Simulation summary

InBrF2 (space group #63)
functional: r2SCAN+rVV10
atomic volume: 22 Å³ per atom

NiCdMg3Ca2S7 (space group #7)
functional: r²SCAN
atomic volume: 23 Å³ per atom